When hafnium iridium nickel silicide (HfIr2NiSi4) [#6] is calculated with LAK, the density of states N(E) averaged over approximately EF ± 0.2 eV is 0.427 states/eV per atom. When NaTl intermetallic [#227] is calculated with GGA-PBE, the density of states N(E) averaged over approximately EF ± 0.2 eV is 0.416 states/eV per atom and the mean Fermi speed is 6.661 10⁵ m/s. When barium iron lead oxide (BaFe2PbO6) [#123] (-2.4% biaxial strain parallel to (001)) is calculated with GGA-PBE, the density of states N(E) averaged over approximately EF ± 0.2 eV is 0.264 states/eV per atom, the spin polarisation near the Fermi level is -10.53 %, the maximum atom-resolved spin moment is 2.733 Bohr magnetons and the average in-plane stress (tensile positive) is -6.327 GPa. When a free-standing 2D crystal of CrSSe (in the unit cell of VSSe) is calculated with GGA-PBE, the density of states N(E) averaged over approximately EF ± 0.2 eV is 0.811 states/eV per atom, the spin polarisation near the Fermi level is 84.89 % and the maximum atom-resolved spin moment is 2.405 Bohr magnetons. When strontium manganese iron oxide (Sr2MnFeO6) [#225] is calculated with r2SCAN meta-GGA (remark: doubtful), the density of states N(E) averaged over approximately EF ± 0.2 eV is 0.203 states/eV per atom and the spin polarisation near the Fermi level is 9.17 %. When PbSiGe2 [P3m1] is calculated with r2SCAN+rVV10, the density of states N(E) averaged over approximately EF ± 0.2 eV is 0.102 states/eV per atom. When TaNbAsP [#44] (under uniaxial strain of +2% in the [100] direction) is calculated with PW91 (remark: doubtful), the density of states N(E) averaged over approximately EF ± 0.2 eV is 0.151 states/eV per atom. When titanium tantalum nitride (TiTaN2) [#123] is calculated with TPSS, the density of states N(E) averaged over approximately EF ± 0.2 eV is 0.444 states/eV per atom. We ran GGA-PBE on MnRu4 intermetallic [#166] (in the unit cell of MnFe4) and found that its density of states N(E) averaged over approximately EF ± 0.2 eV is 0.853 states/eV per atom. We ran WC on Mg6AuAg [P4/mmm] and found that its density of states N(E) averaged over approximately EF ± 0.2 eV is 0.341 states/eV per atom. When cobalt nickel silicide (Co3NiSi4) [#146] is calculated with DFT-LDA, the density of states N(E) averaged over approximately EF ± 0.2 eV is 0.385 states/eV per atom. We ran GGA-PBE on PbSiCSn [#160] and found that its density of states N(E) averaged over approximately EF ± 0.2 eV is 0.299 states/eV per atom. When osbornite (TiN) (under uniaxial strain of +3% in the [001] direction) is calculated with r2SCAN meta-GGA, the density of states N(E) averaged over approximately EF ± 0.2 eV is 0.400 states/eV per atom and the mean Fermi speed is 7.455 10⁵ m/s. We ran r2SCAN+rVV10 on TaMoSb2Cl2 [#187] and found that its density of states N(E) averaged over approximately EF ± 0.2 eV is 0.571 states/eV per atom. When Mg5LaY4 intermetallic [#123] (under uniaxial strain of -1% in the [100] direction) is calculated with GGA-PBEsol, the density of states N(E) averaged over approximately EF ± 0.2 eV is 1.220 states/eV per atom. We ran GGA-PBE on HfTa intermetallic [#8] and found that its density of states N(E) averaged over approximately EF ± 0.2 eV is 1.404 states/eV per atom. We ran GGA-PBEsol on CsCl-type TiCu and found that its density of states N(E) averaged over approximately EF ± 0.2 eV is 0.897 states/eV per atom, its mean Fermi speed is 2.848 10⁵ m/s, its spin polarisation near the Fermi level is 0.69 %, its maximum atom-resolved spin moment is 0.580 Bohr magnetons and its total-energy difference E − E_P-6m2 is -147.8 meV per atom. When TiV2 intermetallic [#227] (+1.5% uniaxial deformation along [111], cell otherwise fixed) is calculated with r2SCAN meta-GGA, the density of states N(E) averaged over approximately EF ± 0.2 eV is 2.754 states/eV per atom, the strain energy is 1.211 meV per atom and the longitudinal stress in uniaxial tension (+) or compression (−) is 1.794 GPa. We ran GGA-PBEsol on a free-standing 2D crystal of niobium selenide (NbSe2) (uniaxial strain of +2.4% in the sheet plane, transverse to the shortest primitive vector, no Poisson relaxation) and found that its density of states N(E) averaged over approximately EF ± 0.2 eV is 0.883 states/eV per atom, its strain energy is 4.855 meV per atom and its uniaxial stress as force per unit width (positive for tension) is 2.157 N/m. We ran GGA-PBEsol on RhCd intermetallic [#194] and found that its density of states N(E) averaged over approximately EF ± 0.2 eV is 0.771 states/eV per atom, its mean Fermi speed is 4.940 10⁵ m/s, its Drude plasma energy ħω_p averaged over directions is 6.030 eV, its intraband plasma frequency ωp (E ∥ ab) is 3.833 eV, its ħω_p,c is 8.928 eV and its direction-averaged resistivity scaling figure of merit (ρ0λ) is 9.085 10⁻¹⁶ Ω m². When corundum V2O3 [#167] (under uniaxial strain of -1.2% in the [0001] direction) is calculated with r2SCAN+rVV10 (remark: doubtful), the density of states N(E) averaged over approximately EF ± 0.2 eV is 0.610 states/eV per atom and the spin polarisation near the Fermi level is 88.00 %. When CrTiCN [#123] (-3% uniaxial deformation along [100], cell otherwise fixed) is calculated with PW91 (remark: not the ground state), the density of states N(E) averaged over approximately EF ± 0.2 eV is 0.621 states/eV per atom, the mean Fermi speed is 3.314 10⁵ m/s, the spin polarisation near the Fermi level is 45.68 % and the maximum atom-resolved spin moment is 1.725 Bohr magnetons. When Co2PtPd2Ni3 intermetallic [#25] (+4.5% shear deformation between [001] and [100]) is calculated with GGA-PBE, the density of states N(E) averaged over approximately EF ± 0.2 eV is 1.409 states/eV per atom, the spin polarisation near the Fermi level is -77.02 % and the maximum atom-resolved spin moment is 1.915 Bohr magnetons. When CoNiIn intermetallic [#156] (+1% biaxial strain parallel to (0001)) is calculated with GGA-PBEsol, the density of states N(E) averaged over approximately EF ± 0.2 eV is 1.040 states/eV per atom, the spin polarisation near the Fermi level is -47.52 %, the maximum atom-resolved spin moment is 1.056 Bohr magnetons, the strain energy is 2.549 meV per atom and the average in-plane stress (tensile positive) is 3.214 GPa.